Relaxed structures from a DFT study of Ag on Cd's site next to Cl on Te's site in CdTe (F-43m)

They can include metastable forms, forms that only their symmetry keeps from distorting, and reference structures, such as a clean host or a free molecule. Many lattices were held, and may come from another functional. Learned potentials proposed many of the starting structures, and made any amorphous part.

A supercell with the defect (1 Ag, 31 Cd, 1 Cl and 31 Te atoms), relaxed in r2SCAN:
64
Lattice="0 0 13.1147 0 13.1149 0 -13.1149 0 0" pbc="T T T"
Cd -6.553 0.009 0.018
Cd -3.284 3.278 -0.001
Cd -0.006 6.557 0
Cd -9.839 9.837 0.029
Te -11.476 1.636 1.633
Te -8.199 4.925 1.633
Te -1.638 4.916 1.641
Te -4.917 8.192 1.633
Te -8.193 11.475 1.644
Te -1.627 11.467 1.63
Te -4.912 1.639 1.652
Te -11.475 8.191 1.655
Cd -9.814 0.036 3.273
Cd -6.597 3.263 3.294
Cd -0.004 3.279 3.278
Cd -9.824 6.572 3.298
Cd -3.284 6.558 3.279
Cd -13.104 9.848 3.297
Cd -6.529 9.861 3.272
Cd -3.296 13.075 3.29
Te -8.209 1.63 4.927
Te -1.652 1.643 4.914
Te -11.476 4.924 4.921
Te -4.911 4.905 4.918
Te -8.176 8.231 4.949
Te -1.63 8.192 4.921
Te -11.439 11.494 4.946
Te -4.923 11.458 4.924
Ag -6.246 0.308 6.249
Cd -0.021 0.013 6.544
Cd -9.814 3.285 6.522
Cd -6.553 6.539 6.549
Cd -3.275 9.861 6.525
Cd -3.296 3.268 6.597
Cd -13.112 6.564 6.554
Cd -9.872 9.805 6.569
Te -11.439 1.612 8.179
Te -4.922 1.633 8.214
Te -8.193 4.913 8.197
Te -1.627 4.928 8.206
Te -11.474 8.194 8.228
Te -4.945 8.232 8.18
Te -1.639 11.478 8.194
Cl -8.413 11.249 8.423
Cd -3.275 0.033 9.811
Cd -13.104 3.261 9.825
Cd -6.529 3.286 9.812
Cd -9.839 6.529 9.835
Cd -3.304 6.575 9.823
Cd -0.033 9.839 9.833
Cd -6.578 9.809 9.864
Cd -9.872 13.103 9.867
Te -8.176 1.608 11.441
Te -4.945 11.492 11.44
Te -1.63 1.636 11.481
Te -11.475 4.903 11.482
Te -4.917 4.924 11.48
Te -8.225 8.194 11.479
Te -1.649 8.193 11.479
Te -11.474 11.444 11.478
Cd -13.112 0.003 13.108
Cd -9.824 3.26 13.101
Cd -6.558 6.564 13.109
Cd -3.304 9.849 13.097

A supercell with the defect (1 Ag, 31 Cd, 1 Cl and 31 Te atoms), relaxed in HSE06:
64
Lattice="0 0 13.1147 0 13.1149 0 -13.1149 0 0" pbc="T T T"
Cd -6.553 0.006 0.016
Cd -0.005 6.556 0.001
Cd -9.838 9.836 0.028
Te -11.475 1.637 1.632
Te -4.911 1.64 1.648
Te -8.201 4.927 1.63
Te -1.638 4.916 1.641
Te -4.917 8.193 1.633
Te -8.194 11.475 1.643
Te -1.626 11.466 1.628
Te -11.475 8.191 1.653
Cd -9.813 0.036 3.274
Cd -6.592 3.271 3.287
Cd -0.001 3.28 3.278
Cd -9.825 6.57 3.295
Cd -3.282 6.559 3.278
Cd -13.106 9.845 3.294
Cd -6.529 9.862 3.274
Cd -3.289 13.079 3.284
Te -8.209 1.642 4.916
Te -1.647 1.644 4.914
Te -11.475 4.925 4.92
Te -4.911 4.91 4.917
Te -8.177 8.229 4.946
Te -1.63 8.193 4.921
Te -11.442 11.493 4.942
Te -4.913 11.459 4.915
Ag -6.254 0.304 6.254
Cd -0.02 0.011 6.547
Cd -9.813 3.283 6.522
Cd -3.278 9.862 6.524
Cd -3.289 3.273 6.593
Cd -6.553 6.541 6.551
Cd 0.001 6.561 6.552
Cd -9.885 9.793 6.559
Te -11.442 1.615 8.18
Te -4.913 1.643 8.213
Te -8.194 4.914 8.197
Te -1.626 4.93 8.207
Te -11.479 8.19 8.228
Te -4.942 8.23 8.182
Te -1.639 11.477 8.195
Cl -8.433 11.228 8.444
Cd -3.277 0.033 9.81
Cd -13.106 3.263 9.827
Cd -6.528 3.284 9.81
Cd -9.838 6.529 9.836
Cd -3.3 6.573 9.826
Cd -0.032 9.839 9.834
Cd -6.57 9.798 9.874
Cd -9.885 13.113 9.879
Te -8.177 1.612 11.444
Te -4.942 11.491 11.442
Te -1.63 1.636 11.479
Te -11.475 4.905 11.481
Te -4.917 4.924 11.479
Te -8.224 8.189 11.483
Te -1.648 8.193 11.479
Te -11.479 11.444 11.483
Cd 0.001 0.005 13.111
Cd -9.825 3.262 13.102
Cd -3.281 3.279 13.113
Cd -6.554 6.561 13.111
Cd -3.3 9.846 13.099

A supercell with the defect (1 Ag, 31 Cd, 1 Cl and 31 Te atoms), relaxed in PBEsol:
64
Lattice="0 0 13.1147 0 13.1149 0 -13.1149 0 0" pbc="T T T"
Cd -6.551 0.008 0.012
Cd -0.003 0.011 0
Cd -6.549 6.556 0.002
Cd -0.006 6.557 0.001
Cd -9.839 9.834 0.034
Te -11.471 1.635 1.637
Te -4.908 1.642 1.644
Te -8.201 4.926 1.632
Te -1.638 4.916 1.641
Te -4.918 8.196 1.638
Te -8.192 11.478 1.643
Te -1.626 11.465 1.627
Te -11.477 8.188 1.658
Cd -9.807 0.037 3.278
Cd -13.113 3.282 3.275
Cd -6.584 3.278 3.28
Cd -9.824 6.571 3.298
Cd -3.279 6.564 3.277
Cd -13.106 9.847 3.297
Cd -6.532 9.867 3.276
Cd -3.282 13.085 3.275
Te -8.188 1.642 4.915
Te -1.645 1.646 4.911
Te -11.471 4.921 4.922
Te -4.908 4.914 4.916
Te -8.178 8.231 4.949
Te -1.633 8.197 4.924
Te -11.439 11.492 4.943
Te -4.912 11.476 4.91
Ag -6.168 0.384 6.173
Cd -0.016 0.014 6.544
Cd -9.807 3.28 6.521
Cd -6.551 6.546 6.55
Cd -0.003 6.557 6.547
Cd -3.282 9.869 6.525
Cd -3.282 3.282 6.587
Cd -9.901 9.779 6.571
Te -11.439 1.614 8.18
Te -4.912 1.647 8.196
Te -8.192 4.914 8.195
Te -1.626 4.93 8.208
Te -11.491 8.176 8.237
Te -4.944 8.234 8.183
Te -1.639 11.48 8.192
Cl -8.48 11.176 8.497
Cd -3.281 0.032 9.803
Cd -13.106 3.261 9.826
Cd -6.532 3.282 9.805
Cd -9.839 6.524 9.838
Cd -3.305 6.575 9.825
Cd -0.039 9.837 9.835
Cd -6.587 9.785 9.887
Cd -9.901 13.101 9.894
Te -8.178 1.609 11.441
Te -4.944 11.489 11.438
Te -1.633 1.634 11.476
Te -11.477 4.9 11.484
Te -4.918 4.919 11.476
Te -8.23 8.174 11.499
Te -1.653 8.191 11.482
Te -11.491 11.436 11.497
Cd -9.824 3.26 13.101
Cd -3.279 3.281 13.108
Cd -3.305 9.848 13.098

A supercell with the defect (1 Ag, 31 Cd, 1 Cl and 31 Te atoms), relaxed in RPBE:
64
Lattice="0 0 13.1147 0 13.1149 0 -13.1149 0 0" pbc="T T T"
Cd -6.552 0.008 0.024
Cd -3.287 3.275 0.006
Cd -0.005 6.558 -0.001
Cd -9.836 9.838 0.026
Te -11.481 1.641 1.631
Te -8.197 4.923 1.635
Te -1.638 4.916 1.641
Te -4.912 8.188 1.631
Te -8.194 11.474 1.648
Te -1.628 11.467 1.629
Te -4.913 1.637 1.662
Te -11.473 8.191 1.651
Cd -9.82 0.041 3.268
Cd -6.608 3.254 3.303
Cd -0.011 3.275 3.282
Cd -9.822 6.572 3.296
Cd -3.287 6.551 3.283
Cd -13.103 9.847 3.294
Cd -6.527 9.851 3.267
Cd -3.304 13.06 3.298
Te -8.212 1.614 4.944
Te -1.664 1.642 4.915
Te -11.481 4.927 4.917
Te -4.913 4.895 4.92
Te -8.172 8.226 4.946
Te -1.627 8.188 4.918
Te -11.445 11.5 4.94
Te -4.939 11.452 4.938
Ag -6.305 0.247 6.31
Cd -0.028 0.014 6.543
Cd -9.82 3.289 6.517
Cd -6.552 6.533 6.55
Cd -3.27 9.856 6.521
Cd -3.304 3.26 6.612
Cd -13.107 6.57 6.56
Cd -9.862 9.82 6.555
Te -11.445 1.618 8.172
Te -4.938 1.619 8.22
Te -8.194 4.909 8.199
Te -1.628 4.929 8.205
Te -11.462 8.204 8.224
Te -4.942 8.231 8.174
Te -1.642 11.477 8.195
Cl -8.357 11.304 8.368
Cd -3.27 0.037 9.816
Cd -13.103 3.264 9.825
Cd -6.527 3.29 9.821
Cd -9.836 6.531 9.834
Cd -3.303 6.578 9.822
Cd -6.571 9.825 9.847
Cd -0.028 9.841 9.831
Cd -9.861 0.002 9.853
Te -8.172 1.611 11.446
Te -4.942 11.498 11.442
Te -1.627 1.64 11.484
Te -11.473 4.906 11.481
Te -4.912 4.927 11.484
Te -8.219 8.204 11.468
Te -1.646 8.195 11.477
Te -11.462 11.448 11.468
Cd -9.822 3.261 13.1
Cd -6.563 6.568 13.104
Cd -3.303 9.85 13.094
Cd -13.107 13.112 13.103
